Formula & Space group & System & Method & Remark & Lattice relaxation energy in charge state -1, starting from the relaxed structure of charge state -2 [eV] & Electron–phonon coupling strength (Huang–Rhys factor) in charge state -1, from the geometry of charge state -2 & Energy of the effective phonon mode at charge -1, 1D configuration coordinate for the -1/-2 transition [meV] & Lattice relaxation energy in charge state -2, starting from the relaxed structure of charge state -1 [eV] & Electron–phonon coupling strength (Huang–Rhys factor) in charge state -2, from the geometry of charge state -1 & Energy of the effective phonon mode at charge -2, 1D configuration coordinate for the -1/-2 transition [meV] \\
\hline
monoclinic HfO2 & P21/c & Si on Hf's site next to W on Hf's site, net spin 1 μB at charge -1 and 2 μB at charge -2, in a metastable form at charge -1 & HSE06 hybrid DFT & may be a broken-symmetry spin state; such values missed their lab check & 1.34 & 36 & 32 & 1.12 & 36 & 26 \\